Calculated properties

## ordered GeTe0.25Se0.75 [R3m]
r2SCAN results
remark: doubtful: it relaxed to a cell whose proportions differ from the given one's by over 8%
shear modulus (Hill average): 20.40 GPa
Young's modulus (Hill average): 50.79 GPa
elastic constant C11: 88.38 GPa
elastic constant C12: 26.51 GPa
elastic constant C13: 25.05 GPa
elastic constant C33: 26.77 GPa

## Al12P10SbAs [Amm2]
GFN1-xTB (tight binding) results
shear modulus (Hill average): 32.60 GPa
Young's modulus (Hill average): 82.27 GPa
highest zone-centre vibration of the computed cell: 419.7 cm⁻¹
energy of mixing from Al6P5As and Al6P5Sb in the Pmm2 structure: 0.007 meV/atom

## ordered Al0.5In0.5Sb [P-4m2]
PBE+D4 results
shear modulus (Hill average): 24.30 GPa
Young's modulus (Hill average): 62.49 GPa
energy of mixing from InSb and AlSb in the F-43m structure: 8.201 meV/atom
Poisson's ratio (Hill average): 0.286
longitudinal speed of sound in a polycrystal: 4.015 km/s
transverse speed of sound in a polycrystal: 2.199 km/s

## Sr2ZrRuO6 [C2/m]
MACE-MPA-0 (machine-learned potential) results
shear modulus (Hill average): 62.36 GPa
Young's modulus (Hill average): 161.2 GPa
highest zone-centre vibration of the computed cell: 622.5 cm⁻¹
Poisson's ratio (Hill average): 0.292
longitudinal speed of sound in a polycrystal: 6.064 km/s
transverse speed of sound in a polycrystal: 3.285 km/s

## ScAlSb2 [R3m]
PET-OMAD-S (machine-learned potential) results
shear modulus (Hill average): 7.45 GPa
Young's modulus (Hill average): 21.22 GPa
elastic constant C11: 61.52 GPa
elastic constant C12: 31.48 GPa
elastic constant C13: 38.28 GPa
elastic constant C33: 89.45 GPa

## ordered In0.25Ga0.25Al0.5P0.75As0.25 [Pmm2]
GFN1-xTB (tight binding) results
shear modulus (Hill average): 31.49 GPa
Young's modulus (Hill average): 82.07 GPa
energy of mixing from Ga2Al2P3As and In2Al2P3As in the Pmm2 structure: -47.45 meV/atom

## TaMoN2 [P-3m1]
SevenNet-l3i5 (machine-learned potential) results
shear modulus (Hill average): 78.76 GPa
Young's modulus (Hill average): 212.7 GPa
elastic constant C11: 378.6 GPa
elastic constant C12: 228.9 GPa
elastic constant C13: 111.7 GPa
elastic constant C33: 471.3 GPa

## ordered Sn0.5Si0.5O2 [C222_1]
SevenNet-0 (machine-learned potential) results
shear modulus (Hill average): 17.30 GPa
Young's modulus (Hill average): 30.28 GPa

## CuAu-ordered Ga2AsP [P-4m2]
GFN1-xTB (tight binding) results
shear modulus (Hill average): 31.86 GPa
Young's modulus (Hill average): 81.87 GPa
energy of mixing from GaAs and GaP in the F-43m structure: -20.49 meV/atom
Poisson's ratio (Hill average): 0.285
longitudinal speed of sound in a polycrystal: 4.911 km/s
transverse speed of sound in a polycrystal: 2.694 km/s

## ordered InSe0.75S0.25 [R3m]
MACE-MPA-0+D3(BJ) (machine-learned potential) results
shear modulus (Hill average): 16.58 GPa
Young's modulus (Hill average): 41.89 GPa
elastic constant C11: 70.51 GPa
elastic constant C12: 26.39 GPa
elastic constant C13: 10.79 GPa
elastic constant C33: 42.55 GPa

## AuCuSn2 [Imm2]
PET-OMat-S (machine-learned potential) results
shear modulus (Hill average): 27.54 GPa
Young's modulus (Hill average): 73.65 GPa

## potassium oxide [P-3]
SevenNet-0 (machine-learned potential) results
shear modulus (Hill average): 5.45 GPa
Young's modulus (Hill average): 14.55 GPa
elastic constant C11: 38.10 GPa
elastic constant C12: 18.27 GPa
elastic constant C13: 3.91 GPa
elastic constant C33: 18.34 GPa

## Cd2Zn2TeSe3 [R3m]
Stillinger-Weber (force field) results
shear modulus (Hill average): 27.66 GPa
Young's modulus (Hill average): 71.94 GPa
elastic constant C11: 104.6 GPa
elastic constant C12: 44.32 GPa
elastic constant C13: 36.81 GPa
elastic constant C33: 96.71 GPa

## IrPt3Ge2Si2 [Pm]
PET-MAD-S 1.6 (machine-learned potential) results
shear modulus (Hill average): 65.03 GPa
Young's modulus (Hill average): 169.9 GPa

## Ti2NbCo9 [Cmmm]
SevenNet-l3i5 (machine-learned potential) results
shear modulus (Hill average): 53.75 GPa
Young's modulus (Hill average): 145.6 GPa
Poisson's ratio (Hill average): 0.354

## ordered In0.5Ga0.5P [Cm]
PBE results
shear modulus (Hill average): 39.40 GPa
Young's modulus (Hill average): 98.84 GPa
Poisson's ratio (Hill average): 0.254
Vickers hardness (empirical estimate): 5.950 GPa
longitudinal speed of sound in a polycrystal: 5.242 km/s
transverse speed of sound in a polycrystal: 3.009 km/s

## TiW2NiGe8 [Pm]
PET-OMat-S (machine-learned potential) results
shear modulus (Hill average): 67.12 GPa
Young's modulus (Hill average): 168.4 GPa
highest zone-centre vibration of the computed cell: 295.2 cm⁻¹
Poisson's ratio (Hill average): 0.255
longitudinal speed of sound in a polycrystal: 4.772 km/s
transverse speed of sound in a polycrystal: 2.738 km/s

## ordered Al0.25In0.75N [P-43m]
MACE-MPA-0 (machine-learned potential) results
shear modulus (Hill average): 58.35 GPa
Young's modulus (Hill average): 152.7 GPa
energy of mixing from InN and AlN in the F-43m structure: 24.46 meV/atom
Poisson's ratio (Hill average): 0.309
Vickers hardness (empirical estimate): 8.810 GPa
longitudinal speed of sound in a polycrystal: 5.873 km/s

## ordered NaCl0.6Br0.4 [C2/m]
MACE-MPA-0+D3(BJ) (machine-learned potential) results
shear modulus (Hill average): 15.12 GPa
Young's modulus (Hill average): 37.27 GPa

## ordered Al0.5Ga0.5As0.5Sb0.5 [Pm]
r2SCAN results
shear modulus (Hill average): 38.34 GPa
Young's modulus (Hill average): 95.40 GPa
highest zone-centre vibration of the computed cell: 362.6 cm⁻¹
Poisson's ratio (Hill average): 0.244
Vickers hardness (empirical estimate): 5.789 GPa
longitudinal speed of sound in a polycrystal: 4.917 km/s

## Hg4TiGeSe8 [C2]
SevenNet-0 (machine-learned potential) results
shear modulus (Hill average): 9.19 GPa
Young's modulus (Hill average): 23.76 GPa
highest zone-centre vibration of the computed cell: 309.8 cm⁻¹
energy of mixing from Hg2GeSe4 and Hg2TiSe4 in the I-4 structure: -1.476 meV/atom
Poisson's ratio (Hill average): 0.292
longitudinal speed of sound in a polycrystal: 2.216 km/s

## Ga4Al2P3Sb2As [Cm]
MACE-MPA-0 (machine-learned potential) results
shear modulus (Hill average): 35.41 GPa
Young's modulus (Hill average): 90.88 GPa
highest zone-centre vibration of the computed cell: 393.9 cm⁻¹
energy of mixing from Ga4Al2P3As3 and Ga4Al2P3Sb3 in the Cm structure: 0.973 meV/atom
Poisson's ratio (Hill average): 0.283
Vickers hardness (empirical estimate): 5.346 GPa

## Mn2Pt2SnSb [R3m]
SevenNet-l3i5 (machine-learned potential) results
shear modulus (Hill average): 24.29 GPa
Young's modulus (Hill average): 68.00 GPa
elastic constant C11: 147.3 GPa
elastic constant C12: 94.71 GPa
elastic constant C13: 94.85 GPa
elastic constant C33: 152.7 GPa

## Pb3S2Se [P-3m1]
SevenNet-0 (machine-learned potential) results
shear modulus (Hill average): 21.62 GPa
Young's modulus (Hill average): 56.21 GPa
elastic constant C11: 74.57 GPa
elastic constant C12: 28.07 GPa
elastic constant C13: 38.19 GPa
elastic constant C33: 63.39 GPa